ωB97X-D3(BJ) run on transition state of the gas-phase silylation Cu(acac)2 + SiHCl3 → Cu(SiCl3)(acac) + Hacac, doublet path; Hacac: acetylacetone (enol), acac: acetylacetonate finished: length of the forming H–O bond = 1.31 angstrom, Mayer bond order of the developing hydrogen–oxygen bond = 0.29
ωB97X-D3(BJ) run on TS of the protolysis Hf(CH3O)3I(g) + HI(g) → Hf(CH3O)2I2(g) + CH3OH(g), S = 0 pathway finished: length of the forming H–O bond = 1.59 angstrom, Mayer bond order of the developing hydrogen–oxygen bond = 0.12